Computed values

HSE predicts that ordered Cd0.75Zn0.25S0.75Te0.25 (P3m1) (at 4 GPa) has a computed lowest direct bandgap of 0.679 eV.
r²SCAN predicts that Ba2SrFeS6 (I4/m) has a magnetic moment of 0.40 μB/atom.
MACE-MPA-0 (machine-learned potential) gives PuRu2 (P63/mmc) a bulk modulus B_0 of 164 GPa.
DFT-LDA gives InAl4BAs6 (Cm) a computed bandgap energy of 0.25 eV.